{"compound": "cubic SrTiO₃", "system": "Ni substitutional on Sr, in the growth that favours it most", "method": "r2SCAN with HSE06 band edges", "remark": "The perfect crystal gains by a distortion that a defect or a carrier set off in another calculation, so it is probably unstable at 0 K, and these numbers are for the undistorted form", "formation energy (charge +2, Fermi level at VBM) [eV]": -0.59, "formation energy (charge +1, Fermi level at VBM) [eV]": 0.05, "formation energy (charge 0, Fermi level at VBM) [eV]": 1.65, "formation energy (charge -1, Fermi level at VBM) [eV]": 4.49, "formation energy (charge -2, Fermi level at VBM) [eV]": 8.15}
{"compound": "Mg1 O2 Zn1", "space_group": "R3̄m", "system": "antisite Zn on the Mg sublattice, in the growth that favours it most", "method": "r2SCAN with HSE06 band edges", "formation energy (charge +1, Fermi level at VBM) [eV]": -0.28, "formation energy (charge 0, Fermi level at VBM) [eV]": 0.30}
{"compound": "Be1 K4 P2", "space_group": "R3̄m", "system": "S substitutional on P, in the growth that favours it most", "method": "r2SCAN+rVV10 with HSE06 band edges", "remark": "further charges may be stable", "formation energy (charge +1, Fermi level at VBM) [eV]": -0.46}
{"compound": "alpha-Mg₂C₃", "system": "P substitutional on C, site 4g at 0.21 0.88 0, in the growth that favours it most", "method": "r2SCAN with HSE06 band edges", "remark": "further charges may be stable", "formation energy (charge +1, Fermi level at VBM) [eV]": 1.40, "formation energy (charge -1, Fermi level at VBM) [eV]": 5.29}
{"compound": "O5 Pd1 Se2", "space_group": "C2/c", "system": "F substitutional on O, site 8f at 0.13 0.23 0.13, in equilibrium with the phases into which the crystal would decompose", "method": "r2SCAN+rVV10 with HSE06 band edges", "formation energy (charge +1, Fermi level at VBM) [eV]": -0.23, "formation energy (charge 0, Fermi level at VBM) [eV]": 1.41, "formation energy (charge -1, Fermi level at VBM) [eV]": 3.45}
{"compound": "Ba2 O6 Sr1 Te1", "space_group": "R3̄", "system": "missing Sr atom, in the growth that favours it most", "method": "r2SCAN with HSE06 band edges", "formation energy (charge +2, Fermi level at VBM) [eV]": 0.28, "formation energy (charge +1, Fermi level at VBM) [eV]": 1.54, "formation energy (charge 0, Fermi level at VBM) [eV]": 3.39, "formation energy (charge -1, Fermi level at VBM) [eV]": 3.71, "formation energy (charge -2, Fermi level at VBM) [eV]": 5.05}
{"compound": "Ba1 Hf1 N2", "space_group": "P4/nmm", "system": "missing Ba atom, in the growth that favours it most", "method": "r2SCAN with HSE06 band edges", "remark": "further charges may be stable", "formation energy (charge -1, Fermi level at VBM) [eV]": 4.75, "formation energy (charge -2, Fermi level at VBM) [eV]": 5.15}
{"compound": "As4 Cu2 Mg2 Sr3", "space_group": "P3̄m1", "system": "antisite Cu on the Mg sublattice, in the growth that favours it most", "method": "r2SCAN with HSE06 band edges", "formation energy (charge 0, Fermi level at VBM) [eV]": 0.32, "formation energy (charge -1, Fermi level at VBM) [eV]": 0.34}